Computed values

crystal & symmetry & case & functional & remark & result \\
\hline
amorphous oxide of In and Zn in the atomic ratio 1:3 & - & O atom (bonded to 1 In and 3 Zn; 3.12 Å from the defect) at an O vacancy with one H 3.4 Å away (charge -1; as H on metal; the missing O was bonded to 4 Zn; the metals nearest to the vacant site are In at 1.8 Å, Zn at 1.9 Å, Zn at 1.9 Å, Zn at 2.7 Å and Zn at 3.1 Å) & LAK on r2SCAN geometries & such values missed their lab check; a learned potential made the glass; it may ionize in a larger cell; metals trap two of the electrons, and in HSE06 such forms are almost never as stable as charge +1 & oxygen-17 quadrupolar coupling C_Q -1.44 MHz \\
V_Ga near the interface of SiO$_2$ with the (1$\bar{1}$00) face of GaN & - & 1.5 Å from interface 2 on the GaN side, site with 4 N neighbors & HSE06 & one site in one model; not converged with the cell's size; this method missed its lab check & optical (vertical) defect level for charge -2 → -3, referenced to the valence band edge of GaN 3.49 eV; lattice relaxation energy following the vertical -2 → -3 transition 0.82 eV; optical (vertical) defect level for charge -3 → -2, referenced to the valence band edge of GaN 1.94 eV; lattice relaxation energy following the vertical -3 → -2 transition 0.73 eV; mass-weighted atomic displacement on charge capture or emission, ΔQ (-2/-3) 1.9 amu^½ Å \\
H_i close to the Si(111)–SiO$_2$ boundary & - & 0.8 Å within the Si at interface 1, 2 Si bonding partners in the +1 state and 1 Si in the -1 state, E$_F$ = VBM(Si), H$_2$ molecule as reference & r²SCAN & one site in one model; not checked against measurements & defect formation energy in charge state +1 0.78 eV; defect formation energy in charge state 0 1.54 eV \\
gas-phase RhCl3 + Si2Cl6 silylation product complex before separation into Rh(SiCl3)Cl2 and SiCl4 & - & singlet & ωB97X-D3(BJ) & - & Rh–Cl distance (bond broken in the reaction) 2.49 Å; Mayer bond order of the Rh–Cl bond broken in the reaction 0.39; length of the Si-Si bond cleaved in the reaction 4.05 Å; MBO(Si–Si), bond broken by the reaction 0.00; Rh-Si bond distance (bond that forms during the reaction) 2.24 Å; Mayer bond order (MBO) of the Rh–Si bond created during the reaction 1.01 \\
amorphous Ga-Zn oxide (Ga:Zn = 1:1) & - & O atom (bonded to 1 Ga and 2 Zn; 3.40 Å from the defect) (the lower in coupling of 2 such) at an O vacancy holding one H (charge -1; as H on metal; the missing O was bonded to 1 Ga and 3 Zn; nearest metals Zn at 1.7 Å, Ga at 1.7 Å, Zn at 1.8 Å, Zn at 2.1 Å and Zn at 3.7 Å) & r²SCAN & such values missed their lab check; a learned potential made the glass; it may ionize in a larger cell; metals trap two of the electrons & oxygen-17 quadrupolar coupling C_Q 4.86 MHz; asymmetry parameter of the nuclear quadrupole interaction 0.75 \\
clean GaAs(110) & - & reaction GaCl3(g) → GaCl2* + Cl* (dissociative adsorption; GaCl2 goes to the Ga atom and Cl to the As atom) at two top atoms that face each other across a trough (bare Ga and bare As), 1.35 nm² cell & HSE06-D3(BJ)//r2SCAN+rVV10 & not checked against measurements & adsorption energy before reaction (negative if bound) -2.49 eV; reaction energy from separated reactants to product -0.82 eV \\
beta-Si$_3$N$_4$ & - & scandium replacing silicon ($\mathrm{Sc_{Si}}$), charge 0, spin 1/2, about Cs symmetry, nucleus: N with 3 Si at 1.71 to 1.74 Å, 2.74 Å from the atom with the most spin, mean of 2 alike & DD-PBE0 on HSE06 geometries & - & ¹⁴N isotropic hyperfine coupling constant 0.36 MHz; ¹⁴N anisotropic hyperfine constant b (A∥ = a + 2b) 1.43 MHz; C$_Q$(¹⁴N) -2.28 MHz; Voronoi spin population of the atom 0.021 electrons \\
amorphous In-Ga oxide (In:Ga = 2:1) & - & O atom (bonded to 2 In and 1 Ga; 3.89 Å from the defect) at an O vacancy holding one H (charge -1; as H on metal; the missing O was bonded to 2 In and 2 Ga; nearest metals In at 1.9 Å, Ga at 2.1 Å, In at 2.2 Å, Ga at 2.3 Å and Ga at 3.4 Å) & HSE06 on r2SCAN geometries & such values missed their lab check; a learned potential made the glass; it may ionize in a larger cell; metals trap two of the electrons, and in HSE06 such forms are almost never as stable as charge +1; includes a lasting rearrangement of the glass & oxygen-17 quadrupolar coupling C_Q -3.84 MHz \\
amorphous oxide of Ga and Zn in the atomic ratio 1:2 & - & O atom (bonded to 3 Zn; 3.69 Å from the defect) at an O vacancy (charge 0; the missing O was bonded to 2 Ga and 1 Zn; nearest metals Zn at 1.5 Å, Ga at 1.9 Å, Ga at 2.4 Å, Ga at 2.9 Å and Zn at 3.2 Å) & r²SCAN & such values missed their lab check; a learned potential made the glass; includes a lasting rearrangement of the glass & oxygen-17 quadrupolar coupling C_Q 4.94 MHz; asymmetry parameter of the nuclear quadrupole interaction 0.17 \\
N1 V1 & P$\bar{6}$m2, No. 187 & platinum replacing vanadium ($\mathrm{Pt_{V}}$) & optB86b-vdW on r2SCAN geometries & not checked against measurements & dissolution energy of Pt with elemental bulk Pt and V as reference states 6.10 eV \\
Ti(C6H6)2 adsorbed on Si-terminated C54-TiSi2(111) precovered with 5.5 I per nm² & - & 1.82 nm² cell & rev-vdW-DF2 & this method missed its lab check on clean surfaces; it binds differently on the clean surface & change in adsorption energy relative to the clean surface (positive = weaker binding) -0.12 eV \\
the gas-phase protolysis Al(CH3CH(CH3)O)(CH3)2 + CH3CH2OH → Al(CH3CH(CH3)O)(CH3CH2O)(CH3) + CH4 & - & - & r2SCAN-D4//ωB97X-D3(BJ) & the same calculation in ωB97M-V missed its lab check on activation energies & enthalpy of activation at 298 K (singlet pathway, from separated reactants) -35.5 kJ/mol \\